Computed values

Q: What does PBEsol on HSE06 geometries give for the chlorine–zinc complex (Cl_O–Zn_Al) in alpha-aluminum(III) oxide (charge +1, spin 1/2, about C1 symmetry, nucleus: Cl with 3 Al at 2.14 to 2.25 Å and 1 Zn at 2.41 Å, part of the defect, 2.7 Å from the atom with the most spin) (remark: the sign means little, as η is near 1)?
A: The quadrupole coupling eQVzz/h of ³⁵Cl is 11.9 MHz.

Task: estimate the r²SCAN on HSE06 geometries result for carbon-site chlorine paired with silicon-site vanadium in 4H-carborundum (space group P6₃mc) (4H polytype, charge +2, spin 1, on the quasi-cubic site of C and the quasi-cubic site of Si, about C3v symmetry, nucleus: Cl with 3 Si at 2.29 Å and 1 V at 2.35 Å, part of the defect, 2.35 Å from the atom with the most spin).
Answer: quadrupole coupling eQVzz/h of ³⁵Cl 5.51 MHz and net spin on the atom (in its Voronoi cell) 0.044 electrons